DFT results

| compound | space group | case | method | remark | result |
|---|---|---|---|---|---|
| HF/HCl-induced Si–O scission in Si(OSiH3)(OH)2-OH (a cluster mimicking SiO2) in aqueous medium | - | explicit solvation by 3 extra waters, 1 molar etchant in preassociated form, associative channel | ωB97M-V/C-PCM//B3LYP-D4 | this method missed its lab check | Gibbs free energy barrier at 25 °C (largest rise from the reactants or any preceding minimum) 63.2 kJ mol⁻¹; log10 of the per-bond transition state theory rate in s⁻¹ at 25 °C with 1 M preformed etchant complex 1.7 |
| one Ir-for-Si substitution 0.5 Å deep in tetragonal MoSi2(112) with Si termination | - | - | BEEF-vdW on rescaled rev-vdW-DF2 geometries | the same calculation in rev-vdW-DF2 missed its lab check on pure metals; metastable, as a structure with a displaced host atom lies lower | Ir_Si defect formation energy with chemical potentials from solid Ir and solid Si 0.34 eV; energy change on moving the impurity to this site from an equivalent site 4.4 Å below the surface -2.29 eV |
| freestanding (101)-oriented tetragonal Hf0.5Zr0.5O2 (P42/nmc) thin film with a thickness of 6 cation layers | - | indexed on a 3.6 × 3.6 × 5.2 Å cell, Hf and Zr in alternate planes, with 2 H2O taken up on each face, doped with 1 Ti for Hf per 45 Å² cell, dopants in the second cation layer at the face with the higher vacuum level before doping | one-shot HSE06 on r2SCAN+rVV10 orbitals and geometries | not checked against measurements | energy of solution of rutile TiO2 with formation of monoclinic HfO2 0.057 eV per Ti |
| AlSb | F-43m | C on Al's site, charge -1, no free-carrier scattering, 1e20 defects/cm³ | PBEsol (partly with r2SCAN force constants) + T-matrix and Boltzmann transport | the same calculation in r2SCAN missed its lab check on dopants that give free carriers; from a small supercell, whose images affect the defect strongly | κ_lat at 300 K with the defects modeled as pure mass disorder 39.7 W m-1 K-1 |
| added Sn atom in hydrogenated amorphous silicon carbide with 42% H (SiC:H) | - | q = 0, mean over supercells | HSE06 on r2SCAN geometries | not checked against measurements; the glass is a bond-switching model; a lower path may be missing | energy barrier to migrate 10 Å from the most stable site 2.84 eV |
| AlN(10-10), with one OH on each top Al and one H on each top N | - | band of the bend of NH bonded to three Al (the higher in wavenumber of 2 such; one mode per cell) at the reacting site before the step O-H* + HfCl4 → O-HfCl3* + HCl, 0.9 nm² cell | HSE06-D3(BJ) | not checked against measurements; this method's intensities are noisy here, and weak ones by twofold or more | integrated IR absorption intensity per cell, polarised along the surface normal 0.1 km/mol |
| single Ta adatom at an A step (with a square microfacet) of Rh(111) | - | - | DFT-PBEsol | the same calculation in r2SCAN+rVV10 missed its lab check on metal adatoms; the adatom is metastable, as it's lower once it enters or rearranges the surface | adsorption energy at the step foot, relative to the free atom (negative = bound) -10.004 eV |
| clean (10-10) surface of GaN | - | F atom (bonded to B; one of 2 alike) of intact adsorbed BF3, adsorbed at an areal density of 1.01/nm² | r2SCAN on r2SCAN+rVV10 geometries | partly dissociated, with a bond stretched by over 18% | Q_Bader of F (ground state) -0.85 e; q_Bader(F) with the core hole (hole charge included) -0.01 e; ΔN_Bader of the adsorbate (core-hole state minus ground state, overestimates charge transfer) 0.15 |